Simulation summary

the InGa3N4(010) [Cm] [wurtzite (11-20)]/BaTe(100) [Fm-3m] heterojunction was studied in r2SCAN+rVV10 with HSE06 band edges, where its valence offset (film less substrate) equals -1.01 eV and its conduction offset (film less substrate) equals -0.87 eV.
the ZnTe(110) [F-43m]/CdSnAs2(110) [I-42d] heterojunction was studied in r2SCAN+rVV10 with HSE06 band edges (remark: not checked against measurements), where its valence offset (film less substrate) equals -0.23 eV and its conduction offset (film less substrate) equals 1.62 eV.
Within r2SCAN+rVV10 with HSE06 band edges, the SnO(001) [P4/nmm]/MoS2(0001) [R3m] heterojunction is found to have a valence offset (film less substrate) of 1.02 eV and a conduction offset (film less substrate) of -0.15 eV.
Within r2SCAN+rVV10 with HSE06 band edges, the GeTe(100) [Fm-3m]/Ba2MgWO6(100) [Fm-3m] heterojunction is found to have a valence offset (film less substrate) of 3.58 eV and a conduction offset (film less substrate) of -0.42 eV.
Within r2SCAN+rVV10 with HSE06 band edges, the AgAlTe2(101) [I-42d]/CdZnTe2(100) [P-4m2] [zincblende (110)] heterojunction is found to have a valence offset (film less substrate) of -0.14 eV and a conduction offset (film less substrate) of 0.30 eV.
Within r2SCAN+rVV10 with HSE06 band edges, the AlAsO4(0001) [P3_121]/Sr3V2O8(0001) [R-3m] heterojunction is found to have a valence offset (film less substrate) of -0.90 eV and a conduction offset (film less substrate) of 0.10 eV.
Within hybrid DFT (HSE06), the CdS(100) [F-43m]/AlGaAs2(001) [P-4m2] [zincblende (100)] heterojunction, coincidence cell 4 (remark: not checked against measurements) is found to have a valence offset (film less substrate) of -1.10 eV and a conduction offset (film less substrate) of -0.76 eV.
Within r2SCAN+rVV10 with HSE06 band edges, the SrSe(100) [Fm-3m]/Te(10-10) [P3_121] heterojunction is found to have a valence offset (film less substrate) of -0.82 eV and a conduction offset (film less substrate) of 1.71 eV.
the BN(110) [F-43m]/GeO2(10-11) [P3_121] heterojunction was studied in r2SCAN+rVV10 with HSE06 band edges, where its valence offset (film less substrate) equals 1.54 eV and its conduction offset (film less substrate) equals 1.90 eV.
Within r2SCAN+rVV10 with HSE06 band edges, the GaP(110) [F-43m]/ZnGeP2(110) [I-42d] heterojunction (remark: not checked against measurements) is found to have a valence offset (film less substrate) of -0.09 eV and a conduction offset (film less substrate) of 0.25 eV.
the CaS(100) [Fm-3m]/ZrO2(001) [P4_2/nmc] heterojunction was studied in r2SCAN+rVV10 with HSE06 band edges, where its valence offset (film less substrate) equals 2.88 eV and its conduction offset (film less substrate) equals 0.58 eV.
the VFeSb(110) [F-43m]/BAs(110) [F-43m] heterojunction was studied in r2SCAN+rVV10 with HSE06 band edges, where its valence offset (film less substrate) equals -0.54 eV and its conduction offset (film less substrate) equals -0.85 eV.